Computed values

| compound | symmetry | case | method | remark | result |
|---|---|---|---|---|---|
| Ta5Ti3C8 | C222 | neutral Ti-on-Ta antisite (site 2 of 4), 32-atom cell, from the pure elements | PBEsol | - | formation energy -0.54 eV |
| SrNiH6 (11-20) | #166 | 9.3 Å film | r2SCAN | - | ionization potential 5.89 eV |
| In3GaAl2N6 | #5 | - | r2SCAN+D3(BJ) | - | volume 12.8 Å³/atom |
| BaScSi | P4/nmm | (100) surface, 9.5 Å film | PBEsol | - | surface energy 0.92 J/m2 |
| Nb2Ir2In | #127 | - | TM | - | density of states within about 0.4 eV of the Fermi level 0.523 states/eV per atom |
| K5AuO2Te | P4/mmm | - | OFR2 | - | formation energy -1.12 eV/atom |
| Sc5AlN6 | Pmmm | neutral Sc vacancy (site 3 of 3), 48-atom cell | SCAN | doubtful: the moment doesn't fit the electron count, so bands are partly filled on this k-mesh | net spin moment of the cell 1.25 μB; largest spin moment on one atom 0.200 μB |
| Nb2WReSe8 | Pmm2 | Ta substituting for Re, 1 in 4 | rVV10 | - | density of states within about 0.4 eV of the Fermi level 0.459 states/eV per atom; largest spin moment on one atom 0.000 μB |
| VAgAl2 | P4/mmm | (110) surface, 5.8 Å film | r2SCAN+D3(BJ)-ATM | doubtful | work function 4.27 eV |
| WRu2Zn (110) | #123 | 4.3 Å film | PBEsol | - | work function 4.90 eV |
| Zr6CuGa2 | #157 | tin substituting for gallium (SnGa), 1 in 12 | optPBE-vdW | - | density of states within about 0.4 eV of the Fermi level 1.151 states/eV per atom |
| Sn7C | #215 | - | r2SCAN | - | density of states within about 0.4 eV of the Fermi level 0.319 states/eV per atom; energy of mixing from Sn and C in the Fd-3m structure 410.7 meV/atom |